1. Cd2Mg2SeS3 (space group C2): PBEsol softest optical mode frequency at q = 0 (negative if unstable) 59.82 1/cm, average high-frequency dielectric constant 5.255, direction-averaged n(0) 2.292